Calculated properties

| crystal | symmetry | theory | result |
|---|---|---|---|
| Rb3NaSe2 | Ibam, #72 | r2SCAN+rVV10 | average partial charge on rubidium by Bader partitioning 0.76 e; average partial charge on sodium by Bader partitioning 0.82 e; average partial charge on selenium by Bader partitioning -1.55 e |
| C14H8Mn2N12W | P-1 | r2SCAN+rVV10 | average partial charge on manganese by Bader partitioning 1.55 e; average partial charge on tungsten by Bader partitioning 2.08 e; average partial charge on carbon by Bader partitioning 0.73 e; average partial charge on nitrogen by Bader partitioning -1.44 e; average partial charge on hydrogen by Bader partitioning 0.23 e |
| Rb3NaMo2O8 | P-3m1, #164 | r2SCAN meta-GGA | average partial charge on rubidium by Bader partitioning 0.88 e; average partial charge on sodium by Bader partitioning 0.90 e; average partial charge on molybdenum by Bader partitioning 2.65 e; average partial charge on oxygen by Bader partitioning -1.10 e |
| Sc3OsO | Cmcm | r2SCAN meta-GGA | average partial charge on scandium by Bader partitioning 1.45 e; average partial charge on osmium by Bader partitioning -2.82 e; average partial charge on oxygen by Bader partitioning -1.53 e |
| La3Mg2Ge4 | C2/m, #12 | r2SCAN meta-GGA | average partial charge on lanthanum by Bader partitioning 1.38 e; average partial charge on magnesium by Bader partitioning 1.50 e; average partial charge on germanium by Bader partitioning -1.79 e |
| Mn4CoNi3Ge4 | Pm | r2SCAN meta-GGA | average partial charge on manganese by Bader partitioning 0.78 e; average partial charge on cobalt by Bader partitioning -0.22 e; average partial charge on nickel by Bader partitioning -0.32 e; average partial charge on germanium by Bader partitioning -0.48 e |
| BaSi2B2O8 | Pnma, #62 | r2SCAN meta-GGA | average partial charge on barium by Bader partitioning 1.69 e; average partial charge on silicon by Bader partitioning 3.34 e; average partial charge on boron by Bader partitioning 2.46 e; average partial charge on oxygen by Bader partitioning -1.66 e |
| MgCr2O6 | Amm2, #38 | r2SCAN+U | average partial charge on magnesium by Bader partitioning 1.78 e; average partial charge on chromium by Bader partitioning 2.14 e; average partial charge on oxygen by Bader partitioning -1.01 e |
| Ti6ZnIn | Pm-3, #200 | r2SCAN meta-GGA | average partial charge on titanium by Bader partitioning 0.57 e; average partial charge on zinc by Bader partitioning -1.64 e; average partial charge on indium by Bader partitioning -1.75 e |
| AgGa6Al | P-1, #2 | r2SCAN meta-GGA | average partial charge on silver by Bader partitioning -0.37 e; average partial charge on gallium by Bader partitioning -0.12 e; average partial charge on aluminum by Bader partitioning 1.06 e |
| LaIr4Zn | P-6m2 | r2SCAN meta-GGA | average partial charge on lanthanum by Bader partitioning 1.68 e; average partial charge on iridium by Bader partitioning -0.52 e; average partial charge on zinc by Bader partitioning 0.39 e |
| Ag7S2F2 | C2/m, #12 | r2SCAN meta-GGA | average partial charge on silver by Bader partitioning 0.41 e; average partial charge on sulfur by Bader partitioning -0.66 e; average partial charge on fluorine by Bader partitioning -0.77 e |